With SevenNet-l3i5 (machine-learned potential), we obtain for Ba2Sn2S3O3 in Fmmm an incompressibility of 77 GPa.